[HSE] ZnTiGa2 (space group #123): density of states within about 0.2 eV of the Fermi level = 0.215 states/eV per atom, mean Fermi velocity = 8.786 10⁵ m/s, shear modulus (Hill average) = 75.35 GPa, Young's modulus (Hill average) = 185.3 GPa, elastic constant C11 = 220.3 GPa, elastic constant C12 = 58.59 GPa
[DFT-LDA] HfWSi (space group P-62m): density of states within about 0.2 eV of the Fermi level = 0.959 states/eV per atom